Simulation summary

Within DFT-LDA, polar orthorhombic (Pca21) HfO2 with La on 18.8% of the cation sites and compensating vacancies on 4.69% of the O sites (stress-free, one quasi-random Hf26La6O61 cell, single domain, axis 1 the long one and 3 along the polarization as counted from fluorite) (remark: not checked against measurements; the polar phase is strongly distorted) is found to have an e33 of -0.77 C/m2, an e31 of -0.65 C/m2, an e32 of -0.49 C/m2, an e15 of 0.10 C/m2 and an e24 of 0.44 C/m2.

Within r²SCAN, wurtzite AlN with O on 6.25% of the anion sites and compensating vacancies on 2.08% of the cation sites ((0001) film at -1% biaxial strain, Al47N45O3 cell, single domain) (remark: not checked against measurements) is found to have an e33 of 1.26 C/m2, an e31 of -0.67 C/m2, an e15 of -0.37 C/m2 and a clamped-film piezoelectric coefficient e31,f of -1.01 C/m2.

Within r²SCAN, polar orthorhombic (Pca21) HfO2 with In on 6.25% of the cation sites and Nb on 6.25% of the cation sites (stress-free, one quasi-random Hf28In2Nb2O64 cell, single domain, axis 1 the long one and 3 along the polarization as counted from fluorite) (remark: not checked against measurements) is found to have an e33 of -1.34 C/m2, an e31 of -2.23 C/m2, an e32 of -1.53 C/m2, an e15 of -0.34 C/m2 and an e24 of 0.65 C/m2.

Within GGA-PBEsol, Pca2_1 ZrO2:Mo with 12.5% Mo and 6.25% charge-compensating vacancies, both on the cation sublattice (stress-free, one quasi-random Zr26Mo4O64 cell, single domain, axis 1 the long one and 3 along the polarization as counted from fluorite) (remark: not checked against measurements; functionals disagree widely) is found to have an e33 of -1.75 C/m2.